Compound, Space group, System, observed, Theory, Bulk modulus K [GPa]
Mg2CdCaS4, Cm, -, -, PET-MAD-S 1.6 (machine-learned potential), 53
fluorite-type SnO2, Fm-3m, -, "SnO2 (rutile, P42/mnm): bulk modulus = 212.3 GPa", rigid-ion Morse (force field), 233
rhombohedral InGa4AlAs6, R3, -, -, PET-OMat-S+D3(BJ) (machine-learned potential), 64
monoclinic GeWO5, Pm, -, -, MACE-MPA-0 (machine-learned potential), 110
4H-Ge, P63/mmc, -, Ge (Fd-3m): bulk modulus = 77 GPa (experimental reference value), CHGNet 0.3.0 (machine-learned potential), 53
Mo3Ag, Pm-3n, -, -, EAM (force field), 249
trigonal AlGa2P3, P3m1, in the unit cell of AlGa2As3, -, PBEsol, 48
antifluorite Mg2Sn, -, in the unit cell of Mg2Pb, unstrained Mg2Sn (Fm-3m): bulk modulus = 41 GPa, PBEsol, 37
rhombohedral Sc4AlN5, R-3m, -, -, SevenNet-l3i5+D3(BJ) (machine-learned potential), 212
trigonal Au2CuGe3, P-3m1, -, -, SevenNet-l3i5 (machine-learned potential), 84
Cu, -, -, bulk modulus = 137 GPa (300 K), revPBE, 127
cubic ScCd, Pm-3m, in the unit cell of ScPt, -, PBEsol, 169